DFT-LDA run on Cu3AgAl3 [P1], P1 order with 42% unlike pairs (remark: doubtful: it includes the strain energy of another functional's geometry) finished: energy relative to the P1 ordering with 50% unlike pairs = 3.116 meV atom⁻¹
hybrid DFT (HSE06) run on MgGa2Se3Te [C2, monoclinic] finished: energy relative to the P1 ordering with 50% unlike pairs = 8.444 meV atom⁻¹
DFT-LDA run on ordered NiBr0.5Cl1.5 [P-1, triclinic], P-1 order with 43% unlike pairs (remark: doubtful: it includes the strain energy of another functional's geometry) finished: energy relative to the P1 ordering with 50% unlike pairs = 2.911 meV atom⁻¹
PBE0 run on InGa3Al2As2Sb4 [P1, triclinic], P1 order with 43% unlike pairs (remark: doubtful: it includes the strain energy of another functional's geometry) finished: energy relative to the P1 ordering with 50% unlike pairs = 7.242 meV atom⁻¹
DFT (PBEsol) run on Fe4As3PSe4 [P-1], P-1 order with 40% unlike pairs finished: energy relative to the P1 ordering with 50% unlike pairs = -1.027 meV atom⁻¹